Simulation summary

At the r²SCAN+rVV10 level, the etch step (*O)2SiF2 + HF(g) + NH3(g) → (*O)SiF3 + *OH + NH3(g) (HF breaking the Si-O back bond, with NH3 as the proton's relay) on a-SiO2 surface, OH coverage 4.1 nm⁻² (four-coordinate silicon site, initial bond distances 1.58 and 1.58 Å to fluorine, 1.59 and 1.61 Å to oxygen, 1.45 nm² cell) (remark: a proton is already shared or passed in the adsorbed state; one patch of a glass that a learned potential made; one site of one small amorphous model; the reference surface relaxed to a lower form; the surface is metastable, as it has a lower form) shows a ZPVE correction to the pre-reaction co-adsorption energy of both molecules of 0.19 eV.